DFT results

dried amorphous SiO2, with strained, exposed Si and 1.4 free OH per nm², reaction O-H* + InMe3 → O-InMe2* + CH4 (first ligand exchange), simulation box cross-sectional area: 1.45 nm2
functional: transition-state theory on HSE06-D3(BJ)//r2SCAN+rVV10 with a ωB97M-V cluster correction
remark: r2SCAN+rVV10 missed its lab check on barriers; may bind too strongly, as part of the slab is held; one patch of a glass that a learned potential made
log10 of the rate constant of crossing the barrier in s⁻¹ (from the adsorbed state, 100 °C): 4.6
log10 of the rate constant of crossing the barrier in s⁻¹ (from the adsorbed state, 200 °C): 6.2
log10 of the rate constant of crossing the barrier in s⁻¹ (from the adsorbed state, 300 °C): 7.2
log10 of the rate constant of crossing the barrier in s⁻¹ (from the adsorbed state, 400 °C): 7.9